DFT results

Compound & Symmetry & System & Functional & Remark & Result & measured \\
\hline
Pd$_{6}$SnTe$_{2}$ & P$\bar{6}$2m, No. 189 & - & HSE06 hybrid DFT & - & calculated band-gap energy 0.00 eV & - \\
MoRh (110) surface & P4/mmm, No. 123 & t$_{film}$ = 7.7 Å & PET-OMat-S (machine-learned potential) & - & γ$_{surf}$ 2.69 J/m² & - \\
magnesium nitride (Mg$_{3}$N$_{2}$) & Ia$\bar{3}$, No. 206 & substitutional selenium on the nitrogen site (Se$_\text{N}$) (site 1 of 2), substitution level 1/16 & MS2 & - & calculated largest energy gap near the Fermi level 1.674 eV; calculated E$_{LUMO}$ − E$_{HOMO}$ 0.000 eV & undoped Mg3N2 (anti-bixbyite, Ia-3): band gap 2.8 eV \\
CsCl-type VRu & - & substitutional iridium on the vanadium site (Ir$_\text{V}$), substitution level 1/16 & r2SCAN meta-GGA & - & ΔE$_{sub}$ -0.11 eV & - \\
Ru$_{2}$RhPt & P4mm, No. 99 & - & r2SCAN meta-GGA & - & DOS near E$_{F}$ (about ±0.4 eV) 1.043 states/eV per atom & - \\
CuGe$_{2}$PdSr & I$\bar{4}$m2 & (100)-oriented surface, film 4.3 angstroms in thickness & HSE06 hybrid DFT & - & vacuum work function 3.52 eV & - \\
Ta$_{2}$Mo & P4/nmm, No. 129 & - & mBEEF & - & DOS near E$_{F}$ (about ±0.4 eV) 0.936 states/eV per atom & - \\
Sc$_{6}$AlN$_{7}$ & Immm, No. 71 & substitutional hafnium on the scandium site (Hf$_\text{Sc}$) (site 2 of 3), 16.7% Hf doping & r2SCAN meta-GGA & - & lattice parameter a 3.139 angstrom; length of lattice vector b 4.460 angstrom; c-axis lattice parameter 21.99 angstrom; mean dopant–neighbour distance over the 6 closest atoms 2.228 angstrom; lattice volume change on a per-atom basis 0.216 % & - \\
SrFe2ZrO6 & Pmn21 & - & rigid-ion Morse (force field) & not the ground state & bulk modulus K 177 GPa & - \\
CrPd$_{2}$Ag & P4/mmm, No. 123 & - & HISS & - & calculated band-gap energy 0.00 eV & - \\
VSiSb & P4/nmm, No. 129 & substitutional molybdenum on the vanadium site (Mo$_\text{V}$), substitution level 1/8 & HSE06 hybrid DFT & - & DOS near E$_{F}$ (about ±0.4 eV) 0.141 states/eV per atom & - \\
Pb2SeTe & Pmn21 & (010) surface, 12.6 Å film & DFT (PBEsol) & - & γ$_{surf}$ 0.20 J/m² & - \\